Calculated properties

- Cd2MgS3(100) surface (No. 31), film thickness 6.1 Å: GGA-PBEsol ionization potential 6.00 eV
- GeO4Zr(100) surface (No. 65), film thickness 9.9 Å: HSE06@PBE electron affinity 6.61 eV
- PtSSe (No. 11), two-dimensional crystal, 3L: PBE+D3(BJ) ⟨dNN⟩ 2.432 Å, out-of-plane distance between the outermost atoms 12.37 Å, mean layer spacing 4.873 Å
- WMoTe4, As substituting for Te (site 4 of 4) in a sheet, 6.25% As: GGA-PBE work function 4.33 eV
- Bi2Sb2SeTe5, neutral tellurium vacancy (site 3 of 5) in a sheet, cell size N_atoms = 20: HSE maximum local spin moment 0.000 Bohr magnetons
- Ga3InS2Se2 (No. 6), two-dimensional crystal, 1 layer thick: HSE06@PBE ionization potential 6.44 eV
- corundum-type In2O3(0001) surface (No. 167), film thickness 9.8 Å: HSE06@PBE ionization potential 7.57 eV; vs measured: In2O3 (Ia-3): ionisation energy = 8.15 eV
- α-GeS, two-dimensional crystal, 2L: rev-vdW-DF2 cleaving energy 0.54 J/m^2
- CrGe2MoTe6 (No. 146), two-dimensional crystal, 2L: PBE+D3(BJ) ⟨dNN⟩ 2.601 Å, out-of-plane distance between the outermost atoms 9.973 Å, mean layer spacing 6.513 Å
- AlCoNiTi(110) surface (No. 99), film thickness 4.1 Å: GGA-PBEsol DOS within ~0.2 eV of EF 0.801 states/eV per atom
- CuGaI4 (No. 12): PBEsol+D3 (remark: doubtful: it includes the strain energy of another functional's geometry) formation enthalpy -0.58 eV per atom
- δ-WN (P-6m2), (11-20) surface, 10.0 Å film: DFT-LDA (remark: doubtful: it includes the strain energy of another functional's geometry) γ_surf 2.26 J/m^2